Simulation summary

SnWF6 (C2/c, no. 15); r2SCAN+U; magnetic moment: 0.2 μB/atom
SrCa2Cu2 (P4/mbm, no. 127); r²SCAN; Cu 3d orbital occupancy per atom: 9.9; band center ε_3d − EF of occupied Cu states: -2.84 eV